CoSi2 (Fm-3m), randomly placed Co vacancies, 2.9 per 100 lattice sites, or 9% of the Co sites by PBEsol -> d_min(Co–Co) 3.55 Å, smallest separation between any cobalt atom and its nearest silicon neighbour 2.26 Å, d_min(Si–Si) 2.37 Å
TS2 of the aqueous Si(NH2)3-NHCH3 + H2O reaction (Si–N cleavage, cluster model of SiCN), 3 further explicit waters, in pure water, associative path; at this point: Si-N breaks by B3LYP-D4/C-PCM -> r(Si–N_leaving) 2.979 Å, imaginary frequency magnitude 56 cm⁻¹
H diffusion in bulk bcc Mo by PBEsol (remark: the same calculation in r2SCAN missed its lab check) -> substitutional hydrogen energy relative to the most stable hydrogen state there 1.92 eV, ΔE(H_i) relative to the most stable H state there 0.00 eV
bare m-HfO2(-111) surface, C atom (in C3H9Si; bonded to 3 H and Si; one of 3 alike) of the adsorbed product of the step SiMe3(NMe2) → SiMe3* + NMe2*, adsorption density 0.76 nm⁻² by r²SCAN ΔSCF on r²SCAN+rVV10 geometries (remark: not checked against measurements; the product may have lower forms) -> E_B(C 1s) − E_B(C 1s of C bonded to 3 H and one Si in SiMe3(NMe2) gas) -0.22 eV, C 1s XPS binding energy shift due to initial-state effects, relative to C attached to 3 H and Si in N-(trimethylsilyl)dimethylamine (TMSDMA) vapor 0.81 eV, screening part of the carbon 1s core-level shift measured from C with 3 H and one Si as bonded neighbours in SiMe3(NMe2) vapour -1.03 eV